Simulation summary

With HSE06, we obtain for a sodium dopant on a tin site in lanthanum stannate pyrochlore (1 in 8) (remark: doubtful: it includes the strain energy of another functional's geometry) a ΔE_sub of 8.56 eV.